DFT results

DD-PBE0 run on hydrogen interstitial (H_i) in low-density amorphous InGaZnO4, density 5.24 g/cc (remark: a learned potential made the glass; not checked against measurements; some of its traps are shallow in r2SCAN, and may ionise in a larger cell) finished: standard deviation over samples of the +1/-1 occupancy level, each charge at its most stable site = 0.19 eV